## amorphous Ga-Zn oxide (Ga:Zn = 1:1), O atom (of a hydroxyl; neighbours Ga at 1.83 Å (which has 4 O), Zn at 1.95 Å (4 O); H at 0.996 Å; 1.0 Å from the defect) at interstitial H (charge -1; as a hydroxyl; nearest metals Ga at 2.4 Å, Zn at 2.5 Å, Zn at 2.5 Å, Ga at 2.8 Å and Ga at 3.0 Å)
HSE06 ΔSCF on r2SCAN geometries results
remark: a learned potential made the glass; metals trap two of the electrons; without the cell's charged background, about 0.2 eV higher per unit of positive charge
O 1s core-level binding energy shift relative to the O average in the defect-free film: 0.97 eV